Simulation summary

Crystal & System & Method & Remark & Minimum log10 ratio of the uptake rate on Ru(0001) to that on ZrO$_2$ at 150 °C & Minimum log10 ratio of the uptake rate on Ru(0001) to that on ZrO$_2$ at 250 °C & Minimum log10 ratio of the uptake rate on Ru(0001) to that on ZrO$_2$ at 350 °C & Upper limit of log10(R_Ru(0001)/R_ZrO$_2$) for uptake at 150 °C & Upper limit of log10(R_Ru(0001)/R_ZrO$_2$) for uptake at 250 °C & Upper limit of log10(R_Ru(0001)/R_ZrO$_2$) for uptake at 350 °C \\
\hline
bare Ru(0001) vs. hydroxylated m-ZrO$_2$(-111), σ(μ-OH) = 4.5 nm⁻² & initial uptake of tricarbonyl(trimethylenemethane)ruthenium after the inhibitor 3-hexyne (100 Pa; a full layer wherever it stays), precursor supplied at 10 Pa & transition-state theory on rev-vdW-DF2//r2SCAN+rVV10 (no better than guessing on published processes) & this method missed its lab check on sticking probabilities; first steps on ideal surfaces, not a film's selectivity; the limits are for a further step that takes 1 s or no time; this approach missed its lab check on selectivity; uptake on Ru(0001) is rough; uptake on ZrO2 is rough & -17.3 & -14.0 & -11.8 & -11.5 & -7.0 & -5.8 \\